InGaZnO4 in the amorphous phase, O atom (bonded to 3 In; to 4 In without the defect; 3.77 Å from the defect) at an O vacancy (charge +2; the missing O was bonded to 2 In and 2 Zn; nearest metals Zn at 2.2 Å, In at 2.4 Å, In at 2.4 Å, Ga at 3.0 Å and Zn at 3.5 Å); HSE06 on r2SCAN geometries (remark: such values missed their lab check; a learned potential made the glass; includes a lasting rearrangement of the glass; the sign means little, as η is near 1); ¹⁷O quadrupole coupling constant (C_Q) 3.54 MHz